the (0001) V2CS2 surface (space group P-3m1, trigonal) was studied in DFT-r2SCAN, where its surface energy γ equals 0.04 J/m^2.
Within DFT-r2SCAN, the (001) surface of Ba3SiO (space group Pnma) is found to have a surface energy γ of 0.51 J/m^2.
Within DFT-r2SCAN, the (120) Ti5NbNi4 surface (space group P4/m, tetragonal) (nonmagnetic calculation) is found to have a surface energy γ of 2.17 J/m^2.
The (110) surface of fluorite-type SrCl2 (space group Fm-3m) was studied in DFT-r2SCAN, where its surface energy γ equals 0.30 J/m^2.
Within r2SCAN+rVV10, the (100) LiHg2GaS4 surface (space group I-4, tetragonal) is found to have a surface energy γ of 0.62 J/m^2.
The (11-1) surface of Ge5Si3O16 (space group C2) was studied in DFT-r2SCAN, where its surface energy γ equals 1.07 J/m^2.
the (11-20) LaMoN3 surface (space group R3c, rhombohedral) was studied in DFT-PBEsol, where its surface energy γ equals 1.27 J/m^2.
Within DFT-r2SCAN, the (100) surface of ZrFeCo4Al2 (space group P4/mmm) is found to have a surface energy γ of 2.22 J/m^2.
The (10-12) surface of Pd7B3 (space group P63mc) was studied in DFT-r2SCAN, where its surface energy γ equals 1.65 J/m^2.
the (211) BaHgSnTe4 surface (space group Fdd2, orthorhombic) was studied in r2SCAN+rVV10, where its surface energy γ equals 0.40 J/m^2.
Within DFT-r2SCAN, the (11-22) Nb3V2N6 surface (space group P6_3/mcm, hexagonal) is found to have a surface energy γ of 1.96 J/m^2.
The (10-11) surface of Mn2Cu3Ga (space group R-3m) was studied in DFT-r2SCAN, where its surface energy γ equals 1.79 J/m^2.
The (01-11) surface of LaNdMn2As2Te2 (space group P3m1) was studied in r2SCAN+rVV10, where its surface energy γ equals 0.80 J/m^2.
the (121) orthorhombic perovskite BaPbO3 surface was studied in DFT-r2SCAN, where its surface energy γ equals 0.91 J/m^2.
Within DFT-r2SCAN, the (102) Y2Fe3CoGe4 surface (space group P-4m2, tetragonal) is found to have a surface energy γ of 1.41 J/m^2.
the (102) Ti2MoCo4Al surface (space group P4/mmm, tetragonal) was studied in DFT-r2SCAN, where its surface energy γ equals 2.77 J/m^2.